Crystal	System	Functional	Remark	Segregation energy from the film's middle (negative if favorable) [eV per Si]
substrate-free ZrO2 film 6 cation layers thick, cut parallel to the (001) plane of the antipolar Pbca crystal	(hkl) on the 10.1 × 5.3 × 5.1 Å cell, no adsorbates, 1 Si replacing Zr per 53 Å² in-plane cell, dopants in the outermost cation plane	PBEsol on r2SCAN+rVV10 geometries	the same calculation in r2SCAN+rVV10 missed its lab check	-2.333
freestanding (010)-oriented HfO2 thin film 6 cation layers thick, cut from the ferroelectric orthorhombic Pca2_1 phase	polar axis c, 2×1 cell, bare, doped with 1 Si for Hf per 53 Å² cell, dopants in the outermost cation layer at the face with the higher vacuum level before doping	r2SCAN+rVV10	this method missed its lab check	-1.371
freestanding (010)-oriented Hf0.5Zr0.5O2 thin film 6 cation layers thick, cut from the ferroelectric orthorhombic Pca2_1 phase	polar axis c, Hf and Zr in alternate planes, 2×1 cell, bare, doped with 1 Si for Hf per 53 Å² cell, dopants in the outermost cation layer	r2SCAN on r2SCAN+rVV10 geometries	the same calculation in r2SCAN+rVV10 missed its lab check	-1.089